First-principles data

TaTi2S2Se4 in Cm (-1.5% biaxial strain in the (001) plane) was studied in DFT-LDA, where its density of states within about 0.2 eV of the Fermi level equals 0.440 states/eV per atom.

HgCu2SiSeTe3 in P1 was studied in WC (remark: doubtful: it includes the strain energy of another functional's geometry), where its energy relative to the Cm order with 67% unlike pairs equals 15.92 meV/atom.

LiAu3La4 in Pmm2 was studied in vdW-DF-cx, where its density of states within about 0.2 eV of the Fermi level equals 0.979 states/eV per atom.

B1 sodium fluoride (-0.8% (001) biaxial strain) was studied in TASK (remark: doubtful: differences from other cells or methods may come from unequal k-meshes, smearings or other settings), where its hole mass (harmonic mean over directions) equals 5.216 m_e.

Co3Zn2B2 in Cmmm was studied in DFT (PBEsol), where its energy of formation equals -0.18 eV per atom.

CsB3S5 in P1 was studied in DFT (PBEsol), where its volume equals 23.0 Å³ per atom.

CdPb2S2Se in C2/m was studied in hybrid DFT (HSE06), where its calculated band gap equals 1.01 eV.

Pt2HfSe3Te3 in P3m1 was studied in OFR2 (remark: doubtful: it includes the strain energy of another functional's geometry), where its energy of formation equals -0.57 eV per atom.

Within DFT (PBEsol), GaIrRuCr in R3m (+1% [1-100] uniaxial strain) is found to have a net moment of 0.00 μB per atom.

Within DFT (r2SCAN), CsRbRuCl4Br2 in I-4m2 is found to have an elastic constant C13 of 9.81 GPa, an elastic constant C33 of 18.90 GPa, an elastic constant C44 of 8.96 GPa and a largest spin moment on one atom of 1.435 μB.

HgZn7Se7Te in P3m1 (+2% [0001] uniaxial strain) was studied in hybrid DFT (HSE06), where its mean transverse strain equals -0.496 %.

Within r2SCAN+rVV10, SnSi7C3Ge5 in R3m (shear strain of +2.25% between the [1-100] and [11-20] directions) is found to have a calculated band gap of 0.00 eV.